Calculated properties

We ran r²SCAN+rVV10 on melt-quenched amorphous Ge₀.₂₇Se₀.₄₈S₀.₂₅ (remark: a learned potential made the glass) and found that its mass density is 3.574 g/cm3, its elastic modulus (E) is 12.068 GPa, its mean coordination number (MCN) is 2.547, its bond length (mean) is 2.320 Å and its energy of formation is -0.179 eV/atom.

When melt-quenched amorphous aluminum magnesium oxynitride (Mg/(Al+Mg) = 0.3, N/(N+O) = 0.45) is calculated with r²SCAN+rVV10 (remark: a learned potential made the glass), the mass density is 2.969 g/cm3, the elastic modulus (E) is 165.859 GPa, the mean cation coordination number is 4.179, the bond length (mean) is 1.910 Å and the energy of formation is -2.236 eV/atom.

We ran r²SCAN+rVV10 on amorphous Al64Mg36 oxide (remark: a learned potential made the glass) and found that its mass density is 3.019 g/cm3, its elastic modulus (E) is 132.418 GPa, its mean cation coordination number is 4.569, its bond length (mean) is 1.886 Å and its energy of formation is -3.125 eV/atom.

We ran r²SCAN+rVV10 on melt-quenched amorphous Nb₀.₆₈La₀.₃₂O₂.₁₈ (remark: a learned potential made the glass) and found that its mass density is 5.04 g/cm3.

We ran r²SCAN+rVV10 on amorphous Hf83Sr17 oxynitride with 43% N (remark: a learned potential made the glass) and found that its mass density is 8.819 g/cm3, its elastic modulus (E) is 132.383 GPa, its mean cation coordination number is 5.838, its bond length (mean) is 2.216 Å and its energy of formation is -2.774 eV/atom.

We ran r²SCAN+rVV10 on melt-quenched amorphous Ba₀.₄₅Zn₀.₃₂Si₀.₂₃O₁.₂₃ (remark: a learned potential made the glass) and found that its mass density is 4.93 g/cm3.

We ran r²SCAN+rVV10 on melt-quenched amorphous Hf₀.₆₄Lu₀.₃Ti₀.₀₆O₁.₈₅ (remark: a learned potential made the glass) and found that its mass density is 9.10 g/cm3.

When melt-quenched amorphous Si₀.₈₃Mg₀.₁Sr₀.₀₇O₁.₈₃ is calculated with r²SCAN+rVV10 (remark: a learned potential made the glass), the mass density is 2.485 g/cm3, the elastic modulus (E) is 64.125 GPa, the mean cation coordination number is 4.243, the bond length (mean) is 1.779 Å and the energy of formation is -2.985 eV/atom.

We ran r²SCAN+rVV10 on melt-quenched amorphous Al₀.₄₄Y₀.₂₃Hf₀.₁₉Ti₀.₁₄O₁.₆₇ (remark: a learned potential made the glass) and found that its mass density is 5.15 g/cm3.

We ran r²SCAN+rVV10 on melt-quenched amorphous Zr₀.₇₂Si₀.₂₁Al₀.₀₇O₁.₉₆ (remark: a learned potential made the glass) and found that its mass density is 4.74 g/cm3.

We ran r²SCAN+rVV10 on melt-quenched amorphous Al₀.₅₇Sr₀.₄₃O₁.₂₈ (remark: a learned potential made the glass) and found that its mass density is 3.67 g/cm3.

When a-Fe₀.₅₅Zr₀.₀₈B₀.₁₉P₀.₁₈ is calculated with r2SCAN (remark: a learned potential made the glass), the mass density is 6.54 g/cm3.